DFT results

Q: What does r2SCAN meta-GGA give for Bi2HfO6Sr (No. 146)?
A: The lattice parameter along the a axis is 6.003 Å, the length of lattice vector c is 15.04 Å, the D_calc is 8.281 g/cm3, the nearest-neighbor distance averaged over all atoms is 2.172 Å and the mean shortest distance from O to any other atom is 2.108 Å.

Q: What does r2SCAN meta-GGA give for Cd on the Al site (site 5 of 5) in Al5NiTi (No. 160) (site fraction 1/20)?
A: The lattice parameter along the a axis is 2.856 Å, the length of lattice vector c is 45.49 Å, the average of the 12 shortest interatomic distances from the doping site is 2.866 Å and the per-atom volume change ΔV/V_0 is 1.259 %.

Task: estimate the r2SCAN meta-GGA result for Au on the Pt site (11-fold site) in GePt2 (No. 157) (site fraction 1/18).
Answer: lattice parameter along the a axis 6.672 Å, length of lattice vector c 3.625 Å, average of the 11 shortest interatomic distances from the doping site 2.876 Å and per-atom volume change ΔV/V_0 0.623 %

Q: What does r2SCAN meta-GGA give for Hg on the Cu site in alpha-CuInSe2 (site fraction 1/8)?
A: The lattice parameter along the a axis is 5.866 Å, the length of lattice vector c is 11.80 Å, the average of the 4 shortest interatomic distances from the doping site is 2.696 Å and the per-atom volume change ΔV/V_0 is 3.237 %.

Q: What does r2SCAN meta-GGA give for InN3Sc2 (No. 47)?
A: The lattice parameter along the a axis is 3.221 Å, the lattice constant b is 4.571 Å and the length of lattice vector c is 9.630 Å.

Task: estimate the DFT (PBEsol) result for Si on the Ge site (site 2 of 3) in ordered Sn0.4Ge0.6 (No. 12) (site fraction 1/18).
Answer: lattice parameter along the a axis 7.356 Å, lattice constant b 4.255 Å, length of lattice vector c 17.67 Å, average of the 4 shortest interatomic distances from the doping site 2.492 Å and per-atom volume change ΔV/V_0 -0.471 %

Q: What does r²SCAN+rVV10 give for O on the S site (site 1 of 3) in InS6Ti3 (No. 164) (site fraction 1/24)?
A: The lattice parameter along the a axis is 3.383 Å, the length of lattice vector c is 19.66 Å, the average of the 3 shortest interatomic distances from the doping site is 2.001 Å and the per-atom volume change ΔV/V_0 is -1.044 %.

Task: estimate the r2SCAN meta-GGA result for Mn substituting for Pt in PtAuCuIn (I-4m2) (1 in 8).
Answer: lattice parameter along the a axis 4.022 Å, length of lattice vector c 7.964 Å, average of the 12 shortest interatomic distances from the doping site 2.828 Å and per-atom volume change ΔV/V_0 0.357 %

Task: estimate the r2SCAN meta-GGA result for CrNNb (No. 129).
Answer: lattice parameter along the a axis 3.005 Å and length of lattice vector c 7.366 Å
As measured, it has a = 3.037, c = 7.391 Å (Z-phase).

Task: estimate the r²SCAN+D3(BJ) result for TeSe2 (C2/m).
Answer: lattice parameter along the a axis 8.041 Å, lattice constant b 3.944 Å, length of lattice vector c 5.336 Å, D_calc 5.609 g/cm3, nearest-neighbor distance averaged over all atoms 2.546 Å and ∠(a, c) of the conventional cell 92.31 deg

Q: What does r2SCAN meta-GGA give for Ge2Sn (No. 119)?
A: The lattice parameter along the a axis is 4.225 Å and the length of lattice vector c is 18.00 Å.

Q: What does r2SCAN meta-GGA give for Si on the Ga site (site 2 of 2) in ordered Ga0.6Al0.4As (No. 119) (site fraction 1/9)?
A: The lattice parameter along the a axis is 4.024 Å, the length of lattice vector c is 28.21 Å, the average of the 4 shortest interatomic distances from the doping site is 2.401 Å and the per-atom volume change ΔV/V_0 is 0.095 %.

Task: estimate the r2SCAN meta-GGA result for Sc substituting for Sn in A15 V3Sn (Pm-3n) (1 in 8).
Answer: lattice parameter along the a axis 4.937 Å, average of the 12 shortest interatomic distances from the doping site 2.762 Å and per-atom volume change ΔV/V_0 0.137 %

Q: What does r2SCAN meta-GGA give for Hg2Mo2O7 (No. 13)?
A: The lattice parameter along the a axis is 6.027 Å, the lattice constant b is 3.981 Å and the length of lattice vector c is 14.45 Å.

Task: estimate the r²SCAN+D3(BJ) result for Al9Ga15PS11Se12 (No. 157).
Answer: lattice parameter along the a axis 6.374 Å and length of lattice vector c 31.41 Å

Q: What does r2SCAN meta-GGA give for Si on the As site in AsBa4ClSe2 (No. 10) (site fraction 1/4)?
A: The lattice parameter along the a axis is 8.113 Å, the lattice constant b is 4.694 Å, the length of lattice vector c is 8.159 Å, the average of the 6 shortest interatomic distances from the doping site is 3.319 Å and the per-atom volume change ΔV/V_0 is 0.367 %.